Simulation summary

a zero-bias MIM junction of FE Hf0.5Zr0.5O2(111) (Pca2_1) with Ru(0001) on both sides (6 cation planes thick, ordered alloy, at -1% biaxial strain, hcp Ru strained to fit the film, abrupt single-domain model, polarization counted from cubic fluorite, planes counted from the interface that the polarization points away from) was studied in r2SCAN+rVV10 (remark: not checked against measurements), where its PDOS of cation plane 1 at the Fermi level equals 0.086 per eV per cation, its PDOS of cation plane 2 at the Fermi level equals 0.0050 per eV per cation, its PDOS of cation plane 3 at the Fermi level equals 0.00025 per eV per cation, its PDOS of cation plane 4 at the Fermi level equals 0.00031 per eV per cation, its PDOS of cation plane 5 at the Fermi level equals 0.0056 per eV per cation and its PDOS of cation plane 6 at the Fermi level equals 0.12 per eV per cation.